At the r2SCAN+rVV10 level, C10H9ClN4S [P-1] shows an electrons per atom (filled shells, S 3p) of 4.4, a band centre from the valence band top (filled shells, S 3p) of -1.62 eV, an electrons per atom (filled shells, Cl 3p) of 5.0 and a band centre from the valence band top (filled shells, Cl 3p) of -3.69 eV. At the r2SCAN level, orthorhombic O3RhY [Pnma] shows a shear modulus of 77.6 GPa, a Young's modulus of 207 GPa, a Poisson ratio of 0.33, a density of 6.99 g/cm³, a hydrostatic bulk modulus of 201 GPa and a universal anisotropy index of 0.89. According to r2SCAN, YScCSe [P-3m1] has a mean Bader basin volume (Y) of 14.3 Å³, a mean Bader basin volume (Sc) of 10.4 Å³, a mean Bader basin volume (C) of 20.2 Å³ and a mean Bader basin volume (Se) of 28.4 Å³. At the r2SCAN+rVV10 level, Ag2GeTe3 [Cmc21] shows a mean Bader basin volume (Ag) of 25.0 Å³, a mean Bader basin volume (Ge) of 21.1 Å³ and a mean Bader basin volume (Te) of 37.8 Å³.